diamond cubic silicon [Fd3̄m, #227], (B_Si–S_Si) defect complex, charge +1, atom: S with 3 Si at 2.33 Å and 1 B at 3.00 Å, part of the defect
functional: HSE06 ΔSCF on r²SCAN geometries
remark: such values missed their lab check, which had only other elements; one k-point can split like atoms by about 0.3 eV; less sure, as charge may have moved towards the hole
core-level S 2p binding-energy shift (relative to S on Si's site at charge 0): 0.67 eV

2H-tungsten disulfide, (C_S–V_W) defect complex, 2H polytype, at the measured lattice, charge -2, atom: S with 1 C at 1.79 Å and 2 W at 2.42 to 2.43 Å, 1.8 Å from the defect
functional: HSE06 ΔSCF on r²SCAN geometries
remark: such values missed their lab check, which had only other elements
core-level S 2p binding-energy shift (relative to the perfect crystal): -0.19 eV

low quartz (silica), (S_O–Oᵢ) defect complex, charge 0, atom: S with 1 O at 1.69 Å and 1 Si at 2.07 Å, part of the defect
functional: r²SCAN ΔSCF
remark: such values missed their lab check, which had only other elements
core-level S 2p binding-energy shift (relative to S on O's site at charge 0): 1.22 eV
initial-state part of the S 2p shift (relative to S on O's site at charge 0): 1.09 eV
final-state (screening) part of the S 2p shift (relative to S on O's site at charge 0): 0.13 eV

a-HfO₂-coated MoS₂ monolayer, S atom (bonded to 3 Mo at 2.38 to 2.41 Å and 1 Hf at 2.92 Å; 1.5 Å into the monolayer MoS2 from the interface) in a stack
functional: r²SCAN ΔSCF on HSE06+D3(BJ) geometries
remark: atoms' shifts narrowly missed their lab check; one small model of the interface
core-level S 2p binding-energy shift (relative to the mean line inside the monolayer MoS2): 0.31 eV

2H-molybdenum disulfide [P6₃/mmc, #194], (Hᵢ–Hᵢ) defect complex, 2H polytype, at the measured lattice, charge 0, atom: S with 3 Mo at 2.38 to 2.40 Å, 2.2 Å from the defect
functional: PBEsol ΔSCF on r²SCAN geometries
remark: such values missed their lab check, which had only other elements
core-level S 2p binding-energy shift (relative to the perfect crystal): 0.06 eV

wurtzite zinc oxide [P6₃mc, #186], (S_O–S_O) defect complex, charge +2, atom: S with 1 S at 2.16 Å and 4 Zn at 2.33 to 2.74 Å, part of the defect
functional: r²SCAN ΔSCF
remark: such values missed their lab check, which had only other elements; less sure, as charge may have moved towards the hole
core-level S 2p binding-energy shift (relative to S on O's site at charge 0): 2.37 eV
final-state (screening) part of the S 2p shift (relative to S on O's site at charge 0): -0.38 eV

amorphous HfO2 on monolayer WS2, S atom (bonded to 3 W at 2.39 to 2.40 Å; 1.6 Å into the monolayer WS2 from the interface) in a stack
functional: r²SCAN ΔSCF on HSE06+D3(BJ) geometries
remark: atoms' shifts narrowly missed their lab check; one small model of the interface
core-level S 2p binding-energy shift (relative to the mean line inside the monolayer WS2): 0.01 eV

diamond-cubic germanium, (N_Ge–S_Ge) defect complex, at the measured lattice, charge +1, atom: S with 3 Ge at 2.40 Å, part of the defect
functional: r²SCAN ΔSCF
remark: such values missed their lab check, which had only other elements; one k-point can split like atoms by about 0.3 eV
core-level S 2p binding-energy shift (relative to S on Ge's site at charge 0): 0.46 eV
initial-state part of the S 2p shift (relative to S on Ge's site at charge 0): 0.37 eV
final-state (screening) part of the S 2p shift (relative to S on Ge's site at charge 0): 0.09 eV

beta-Ga2O3 [C2/m], S on O's site, charge +2, on the O site with 3 Ga at 1.84 to 1.94 Å, atom: S with 1 O at 1.69 Å and 3 Ga at 2.25 to 2.68 Å, part of the defect
functional: HSE06 ΔSCF on r²SCAN geometries
remark: such values missed their lab check, which had only other elements
core-level S 2p binding-energy shift (relative to S on O's site at charge 0): 3.11 eV

C [Fd-3m], S on C's site, charge 0, atom: S with 4 C at 1.71 to 1.74 Å, part of the defect
functional: HSE06 ΔSCF on r²SCAN geometries
remark: such values missed their lab check, which had only other elements
core-level S 2p binding-energy shift (relative to S on C's site at charge +2): -5.30 eV

monoclinic HfO2 [P21/c], S on O's site next to a vacancy of O, charge 0, on the O site with 3 Hf at 2.04 to 2.14 Å, atom: S with 5 Hf at 2.36 to 3.21 Å and 7 O at 2.68 to 2.96 Å, part of the defect
functional: PBEsol ΔSCF on r²SCAN geometries
remark: such values missed their lab check, which had only other elements
core-level S 2p binding-energy shift (relative to S on O's site at charge 0): 0.10 eV

4H-silicon carbide, point defect S_Si, 4H polytype, charge +2, on the Si site with 4 C at 1.88 to 1.89 Å, atom: S with 4 C at 1.80 Å, part of the defect
functional: HSE06 ΔSCF on r²SCAN geometries
remark: such values missed their lab check, which had only other elements
core-level S 2p binding-energy shift (relative to S on C's site at charge +2): 3.29 eV